Simulation summary

ZnAlBO4 (space group I-4, tetragonal), under biaxial strain of +1.6% in the (001) plane | GGA-PBEsol | lowest Γ-point phonon frequency excluding acoustic modes (imaginary reported as negative) 175.0 cm-1 | orientationally averaged electronic relative permittivity εr,∞ 3.205 | long-wavelength refractive index n∞ averaged over polarisation directions 1.790 | extraordinary minus ordinary refractive index -0.014
rubidium azide (space group R-3m, rhombohedral), same cell size and shape as KN3 | SCAN0 | calculated smallest valence-to-conduction band gap at the same k-point 6.738 eV
B2NP (space group P-4m2, tetragonal), +2% uniaxial deformation along [001] | HSE06 | calculated band-gap energy 1.53 eV
InSbGeTe4 (space group R3m, rhombohedral), under biaxial strain of -1% in the (0001) plane | HSE06 | calculated smallest valence-to-conduction band gap at the same k-point 1.032 eV
ScHf2Ir3 (space group P4/mmm) | PET-OMAD-S (machine-learned potential) (remark: without LO-TO splitting) | highest optical phonon frequency at Γ 264 cm-1
Ag2SiTe3 (space group Cmc21) | HSE06 | calculated smallest valence-to-conduction band gap at the same k-point 1.327 eV
Ag2FeSnS4 (space group Fmm2, orthorhombic) | HISS | largest atomic spin magnetic moment 3.607 Bohr magnetons
IrGaS (space group Pmn21, orthorhombic) | GGA-PBEsol | calculated band-gap energy 0.59 eV
zinc sulfide (space group R3m, rhombohedral), under biaxial strain of +3% in the (0001) plane | DD-r2SCANH | calculated band-gap energy 3.55 eV; vs experimental value: unstrained ZnS (zinc blende, F-43m): band gap 3.7 eV
WCu3 (space group P63/mmc, hexagonal) | GGA-PBEsol | density of states N(E) averaged over approximately EF ± 0.2 eV 0.665 states/eV per atom
Ga3Al2N4P (space group Cm, monoclinic) | GGA-PBEsol (remark: without LO-TO splitting) | highest optical phonon frequency at Γ 677 cm-1
ZnAl6SnN8 (space group P-42m, tetragonal) | HSE06 | calculated smallest valence-to-conduction band gap at the same k-point 3.447 eV
Ga2Al2N3As (space group P3m1, trigonal), 5 GPa | MS2 | density of states N(E) averaged over approximately EF ± 0.2 eV 0.133 states/eV per atom
Zn4SeTe3 (space group R3m) | GGA-PBEsol | Debye temperature ΘD from the average sound velocity 233.6 K
Li2RuIn (space group F-43m, cubic) | HSE06 (remark: without LO-TO splitting) | highest optical phonon frequency at Γ 388 cm-1
Rb4AuCl3 (space group Pm-3m, cubic) | GGA-PBEsol | lowest Γ-point phonon frequency excluding acoustic modes (imaginary reported as negative) 26.29 cm-1 | orientationally averaged electronic relative permittivity εr,∞ 2.751 | long-wavelength refractive index n∞ averaged over polarisation directions 1.659 | extraordinary minus ordinary refractive index 0.000